DFT results

A substitutional S impurity at the I site (2-fold site) in a sheet of PdTeI₂ (x_S = 25%) was studied in DFT (PBEsol), where its density of states within about 0.4 eV of the Fermi energy equals 0.531 states/eV per atom.

Ni5InTe (P4/mmm) was studied in r2SCAN+SOC, where its density of states within about 0.4 eV of the Fermi energy equals 0.595 states/eV per atom.